Q: What does r2SCAN+rVV10 give for interstitial B at the coincidence interface of Pnma NiSi(010) with two sheets of graphene (solute density one per 1.13 nm², 4:21 coincidence cell, 12.6° rotation, graphene strained by 2.4% and 1%) (remark: not checked against measurements; an idealized interface, with no sites tried inside the graphene)?
A: The segregation energy from an interstitial site in bulk NiSi (negative if bound) (most stable site) is -1.88 eV.